We ran HSE06 on Mo on Te's site in amorphous TeO2 (remark: this method missed its lab check; a learned potential made the glass) and found that its trap level σ over sites (vertical transition +2 → +1, energies from E$_{v}$) is 0.16 eV, its trap level σ over sites (vertical transition +1 → +2, energies from E$_{v}$) is 0.29 eV, its trap level σ over sites (vertical transition 0 → +1, energies from E$_{v}$) is 0.23 eV and its trap level σ over sites (vertical transition -1 → 0, energies from E$_{v}$) is 0.11 eV.